Simulation summary

[DFT (r2SCAN)] O9 Si1 Sn2 Zn3 (C2): ΔE_mix vs. Amm2 ZnSiO₃ and Amm2 ZnSnO₃ = -5.945 meV/atom